DFT results

## L21 LaAg₂In, structure optimized with r2SCAN
HSE results
remark: the lattice has imaginary phonons at 295 K in one or more functionals
G/A (ballistic) across (001): 0.366 ×10¹⁵ S/m²
G/A (ballistic) across (110): 0.370 ×10¹⁵ S/m²
G/A (ballistic) across (111): 0.383 ×10¹⁵ S/m²